Simulation summary

CaSrMn₂O₆ (space group P4/mmm) was studied in PBE (remark: not the ground state), where its volume equals 11.0 Å³/atom.